Simulation summary

## surface reaction Al(C2H5)3I_ads → Al(C2H5)3_ads + I_ads on Al3Sc(111), Al/Sc termination
rev-vdW-DF2 results
remark: this method puts whole depositions too far uphill
reaction energy (each species adsorbed separately): -0.44 eV

## iron–lead neutral-atom pair in isolation, lowest of the calculated electronic states
scalar-relativistic r2SCAN results
energy of the next electron configuration found above the lowest (1.6 Å apart): 0.30 eV
energy of the next electron configuration found above the lowest (1.8 Å apart): 0.01 eV
energy of the next electron configuration found above the lowest (2 Å apart): 0.12 eV
energy of the next electron configuration found above the lowest (2.2 Å apart): 0.11 eV
energy of the next electron configuration found above the lowest (2.4 Å apart): 0.09 eV

## Zr(NMe2)4 adsorbed on Si0.5Ge0.5(100)-(2×1), with one H on each dimer atom, intact molecule, surface coverage 0.82 nm^-2
rev-vdW-DF2//r2SCAN+rVV10 results
remark: not checked against measurements; one random arrangement of the alloy
adsorption energy (negative if bound): -0.62 eV

## bare Ru(0001) as against amorphous SiO2 with 4.1 × 10¹⁴ OH/cm², initial uptake of MoCl5 after the inhibitor butylphosphonic acid (100 Pa; a layer with a one-molecule gap in each cell wherever it stays), 10 Pa precursor partial pressure
transition-state theory on optB88-vdW//r2SCAN+rVV10 (no better than guessing on published processes) results
remark: r2SCAN+rVV10 missed its lab check on sticking probabilities; first steps on ideal surfaces, not a film's selectivity; one patch of a glass that a learned potential made; the slab has a lower form; this approach missed its lab check on selectivity
log10 of the uptake rate on Ru(0001) over that on SiO2 (250 °C): 0.0

## hydroxylated monoclinic ZrO2(-111), with 4.5 bridging OH per nm², carrying the product of O-H* + RuCp2 → O-Ru(C5H5)* + CpH, reaction Ru(C5H5)* + H2 → RuH(C5H5)* + H* (with that H on an atom that held the fragment), A = 1.33 nm² per cell
ωB97M-V//r2SCAN+rVV10 results
remark: not checked against measurements; the precursor's own reaction is doubtful
reaction energy (from the separated reactants to the adsorbed products): -0.66 eV

## the reaction CH2C* → CH2* + C* on Hf/N-terminated HfN(100)
harmonic transition-state theory on optB88-vdW//rev-vdW-DF2 results
remark: the same calculation in rev-vdW-DF2 missed its lab check on barriers; the program warned about an electronic state; the barrier may be too low, as DFT didn't follow the whole path
log10 of the forward rate constant in s⁻¹ (200 °C): -3.7
log10 of the forward rate constant in s⁻¹ (300 °C): -0.8
log10 of the forward rate constant in s⁻¹ (400 °C): 1.2
log10 of the backward rate constant in s⁻¹ (300 °C, per site at unit coverages): 4.6

## (22-43) twin grain boundary in WC-structure MoP
r2SCAN meta-GGA results
remark: not checked against measurements
work of separation to the crystal's plain, relaxed faces: 2.71 J/m²
work of cleaving the perfect crystal on the boundary's planes: 4.65 J/m²

## a-Al2O3 functionalized with OH at 7.2 groups/nm², Cl atom (bonded to Sn; Cl-Sn 2.39 Å; one of 2 alike) of intact adsorbed SnCl4, adsorbed at a surface density of 0.90 × 10¹⁴ per cm²
r2SCAN ΔSCF on r2SCAN+rVV10 geometries results
remark: its lab check passed, but had no case like this; one small patch, and a learned potential made the glass; the surface is metastable, as it has a lower form
core-level Cl 2p3/2 binding energy (from the vacuum level of the adsorbate-free surface, calibrated to one measured line): 203.88 eV

## amorphous HfO2 with 6.7 OH per 100 Å² of surface, reaction SiMe(NMe2)3 → SiMe(NMe2)2* + NMe2* (SiMe(NMe2)3 = tris(dimethylamino)(methyl)silane), surface cell area 1.19 nm², p = 10 Pa
transition-state theory on optB88-vdW//r2SCAN+rVV10 results
remark: r2SCAN+rVV10 missed its lab check on sticking probabilities; one patch of a glass that a learned potential made; with estimated vibrations
log10 of the rate constant of the reaction from the adsorbed state in s⁻¹ (250 °C): -4.1

## hexagonal GaN, Bi_Ga defect, direction-averaged value for charge-neutral defects
PBEsol (partly with r2SCAN force constants) + T-matrix and Boltzmann transport results
remark: the same calculation in r2SCAN missed its lab check
threshold defect concentration (lowering the lattice thermal conductivity at 300 K by 10%): 1.6e+18 cm⁻³
threshold defect concentration (lowering the lattice thermal conductivity at 300 K by 50%): 4.1e+19 cm⁻³

## post-reaction complex of the ligand exchange Ti(CH3)Cl3 + AlH3 → TiHCl3 + AlH2(CH3) in the gas phase, singlet state
PW6B95-D3(BJ)//ωB97X-D3(BJ) results
remark: not checked against measurements
enthalpy at 298 K relative to the separated reactants: -97.7 kJ/mol

## gaseous AgCl(NMe3)
PBE0-D3(BJ) results
dipole moment: 9.35 D
HOMO energy: -6.76 eV
computed HOMO-LUMO gap: 5.98 eV
zero-point energy: 325.8 kJ/mol
standard entropy at 298 K: 382 J/(mol K)
harmonic wavenumber of the strongest infrared band: 3005 cm-1

## 4H-SiC [P63mc], nearest-neighbor B_Si–P_Si pair, 4H polytype, charge 0, on the Si site with 4 C at 1.89 to 1.90 Å and the Si site with 4 C at 1.88 to 1.89 Å, atom: C with 1 P at 1.82 Å, 1 B at 1.84 Å and 2 Si at 1.91 Å, 1.8 Å from the defect
HSE06 ΔSCF on r2SCAN geometries results
remark: such values missed their lab check
core-level C 1s binding-energy shift (relative to the same site in the perfect crystal): 0.53 eV
core-level C 1s binding-energy shift (relative to the mean over C's sites in the perfect crystal): 0.51 eV

## RuSi [Pm-3m]
r2SCAN meta-GGA results
bulk density of states at the Fermi level: 0.118 states/(eV atom)

## C interstitial near the SiO2/4H-SiC(1-100) interface, a-SiO2, distance to interface 1 = 5.7 Å, q = +2: bonds to 1 O + 1 Si, q = -2: bonds to 1 O + 2 Si
r2SCAN meta-GGA results
remark: one site in one model; shallow levels aren't counted; includes a wider rearrangement of the stack
stable charge with the Fermi level at the VBM of 4H-SiC: 1 e
stable charge with the Fermi level at the CBM of 4H-SiC: 0.00 e

## yttrium-doped wurtzite Al0.75Sc0.25N (8.33% of cation sites), (0001) film under -2% biaxial strain, one quasirandom Al32Sc12Y4N48 supercell, lowest of the unconstrained polarization-reversal paths found, 48 f.u. reversed
HSE06 on r2SCAN+rVV10 geometries results
computed band gap (at the transition state): 4.2 eV

## α-cristobalite SiO2(101) with 4.9 single silanols per nm², reaction Y-O-H* + Hf(NMe2)4 → Y-O-Hf(NMe2)3* + HNMe2 (next cycle's ligand exchange; following O-H* + YCp3 → O-Y(C5H5)2* + CpH and then O-Y(C5H5)2* + H2O → O-Y(C5H5)(OH)* + CpH and then O-Y(C5H5)(OH)* + H2O → O-Y(OH)2* + CpH; the grafted Y is bonded to three O and one OH of the surface), 1.63 nm² cell
RPBE//r2SCAN+rVV10 results
remark: not checked against measurements; a surface group had already gained or lost an atom, unlike in the equation; other bonds change too; the reference surface relaxed to a lower form; the starting fragment isn't quite the equation's
reaction energy (from the separated reactants to the separated products): -1.70 eV

## diamond cubic Si [Fd-3m], nearest-neighbor Ge_Si–Si_i pair, charge +1, spin 1/2, about Cs symmetry, nucleus: Si with 4 Si at 2.35 to 2.46 Å and 1 Ge at 2.43 Å, 2.42 Å from the atom with the most spin
r2SCAN on HSE06 geometries results
remark: this charge is never the stable one
net spin on the atom (in its Voronoi cell): 0.038 electrons

## the reaction acac* + H2O2* → Hacac* + OOH* on Ir(111), Hacac: acetylacetone (enol), acac: acetylacetonate
rev-vdW-DF2 results
remark: this method missed its lab check; a lower minimum lies just before the saddle; the top lies below the separated reactants or products
activation barrier from the separately adsorbed reactants: -0.11 eV

## gas-phase dissociation InCl2(NHtBu)⁻ → InCl2 + NHtBu⁻
ωB97M-V//ωB97X-D3(BJ) results
remark: not checked against measurements
dissociation energy at 0 K: 3.78 eV

## perovskite BaTiO3 with 1 Ti replaced by Hf in a supercell of 8 formula units, sp. gr. R3m, zero-stress lattice held fixed, one domain at 0 K, pseudocubic a, b, c from shortest to longest
DFT (PBEsol) results
remark: the same calculation in r2SCAN+rVV10 missed its lab check; the cell is polar, so this may be a frozen ferroelectric's response
mean static permittivity: 44.9
static permittivity along a: 44.9
static permittivity along b: 44.9
static permittivity along c: 44.9

## decomposition of surface-bound POF3 to surface-bound PF3 and oxygen adatom on Ru(0001)
rev-vdW-DF2 results
remark: this method missed its lab check
activation barrier from the adsorbed reactant: 0.01 eV
energy of the transition state relative to the gas-phase reactant: -0.93 eV

## gas-phase reaction BMe(NH2)2 → B(NH2)2 + Me
ωB97M-V//PBE0-D3(BJ) results
remark: not checked against measurements
bond dissociation enthalpy at 298 K: 446.3 kJ/mol
Gibbs energy of reaction at 298 K and 1 bar: 399 kJ/mol
Gibbs energy of reaction at 500 K and 1 bar: 365 kJ/mol
Gibbs energy of reaction at 700 K and 1 bar: 331 kJ/mol

## surface reaction Al(N(CH3)2)2(acac)(ads) → Al(N(CH3)2)2(ads) + acac(ads) on Al/Co-terminated CoAl(110), acac: acetylacetonate
r2SCAN+rVV10//rev-vdW-DF2 results
remark: the same calculation in rev-vdW-DF2 missed its lab check; the slab's lower magnetic state isn't used
activation barrier from the adsorbed reactant: 0.78 eV
energy of the transition state relative to the gas-phase reactant: -2.21 eV

## gas-phase dissociative ionization e⁻ + WO2(OH)(OtBu) → WO2(OtBu) + OH⁺ + 2 e⁻
PBE0-D3(BJ)//ωB97X-D3(BJ) results
remark: not checked against measurements
thermochemical threshold energy at 0 K: 17.97 eV

## amorphous oxide with a metal composition of In:Ga:Zn = 1:3:2, In atom (bonded to 5 O; to 6 O without the defect; 2.40 Å from the defect) at an O vacancy (charge +2; the missing O was bonded to 1 In, 1 Ga and 1 Zn; nearest metals In at 2.4 Å, Zn at 2.4 Å, Ga at 3.2 Å, Ga at 3.3 Å and In at 3.4 Å)
r2SCAN meta-GGA results
remark: not checked against measurements; a learned potential made the glass; includes a lasting rearrangement of the glass; without the cell's charged background, about 0.2 eV higher per unit of positive charge; with the core hole its sign may differ
initial-state In 1s binding-energy shift (relative to its element's mean in the defect-free film): 0.16 eV
initial-state In 1s binding-energy shift (relative to the same atom without the defect): 0.31 eV

## gas-phase electron-impact dissociative ionization MoOBr + e⁻ → O⁺ + MoBr + 2e⁻
ωB97M-V//ωB97X-D3(BJ) results
remark: not checked against measurements
thermochemical threshold energy at 0 K: 19.78 eV

## reaction Ti(N(CH3)2)2Cl2(g) + 4 Al(CH3)2Cl(g) + 3/2 H2(g) → TiAl(s) + 3 Al(CH3)Cl2(g) + 2 CH3NCH2(g) + 5 CH4(g)
rev-vdW-DF2 results
remark: this method missed its lab check, putting depositions too far uphill
electronic reaction energy: 0.17 eV
reaction free energy with each gas at 1 bar (200 °C): -1.49 eV
reaction free energy with each gas at 1 bar (300 °C): -1.84 eV
reaction free energy with each gas at 1 bar (400 °C): -2.18 eV

## (110)-oriented SrTiO3/CaZrO3 perovskite superlattice, 1 and 1 cation planes in turn, stress-free, space group Ccc2
r2SCAN+rVV10 results
remark: not checked against measurements
mean bond length of Ti: 1.920 Å
shortest bond of Ti: 1.792 Å
effective coordination number of Ti: 4.9
largest displacement of Ti from its ideal site: 0.25 Å
largest displacement of O from its ideal site: 0.50 Å

## N_O in low-density a-InGaZnO4 (5.53 g/cm³), O site originally coordinated by Ga (1.88 Å) and three Zn (1.96, 2.03 and 2.12 Å)
HSE06 (relaxed in HSE06) results
remark: a learned potential made the glass; not checked against measurements, and a related check on crystals missed; one site in one model; includes a lasting rearrangement of the glass
effective correlation energy U: -0.83 eV

## gaseous ZnEtPh, name: ethyl(phenyl)zinc
ωB97M-V//ωB97X-D3(BJ) results
remark: the ion is at best metastable
Zn 4s share of the extra electron's orbital in the relaxed anion: 36 %
C 2p share of the extra electron's orbital in the relaxed anion: 14 %
C 2s share of the extra electron's orbital in the relaxed anion: 8 %
share of the extra electron's orbital in the relaxed anion that lies outside the free atoms' occupied shells: 40 %
root-mean-square radius of the extra electron's orbital in the relaxed anion: 2.6 Å

## gaseous SiHF2Br, name: bromodifluorosilane
r2SCAN-D4//ωB97X-D3(BJ) results
remark: this method's mean absolute error is over its lab check's limit
vertical ionization energy: 11.58 eV